Simulation summary

Si(100)-(2×1), with one H on each dimer atom, surface Si atom (bonded to 3 Si, and to Zr of the adsorbate; 0.2 Å above the adsorbate-free surface's top heavy atom) beside the adsorbed product of the step Si-H* + Zr(NMe2)4 → Si-Zr(NMe2)3* + HNMe2, coverage 0.85 per nm² / HSE06 ΔSCF on r2SCAN+rVV10 geometries (remark: its lab check passed, but had no case like this; the product may have lower forms) / binding energy E<sub>b</sub> of the silicon 2p3/2 level with respect to the vacuum level of the surface without adsorbates (calibrated to one measured line) 103.55 eV / Si 2p3/2 BE shift from the substrate signal -0.36 eV